BEEF-vdW predicts that ordered Mg$_{0.25}$Cd$_{0.5}$Hg$_{0.25}$Te in Pm, No. 6 has a polycrystalline transverse sound velocity of 1.488 km/s and an elastic Debye temperature θ$_D$ of 149.3 K.
PBEsol predicts that AgGaSTe in Cc has a polycrystalline transverse sound velocity of 1.871 km/s and an elastic Debye temperature θ$_D$ of 214.1 K.